Simulation summary

At the r2SCAN+rVV10 level, a surface N atom (bonded to 2 Si, and to Al of the adsorbate; level with the adsorbate-free surface's top heavy atom; one of 2 alike) beside reacted AlCl3 (split into AlCl (on N) and 2 × Cl (on Si)) on bare (10-10) face of beta-Si3N4 (at a coverage of 0.76/nm²) (remark: other products may be lower) shows a nitrogen–silicon bond length of 1.69 angstrom and a bond length between surface N and adsorbate Al of 1.82 angstrom.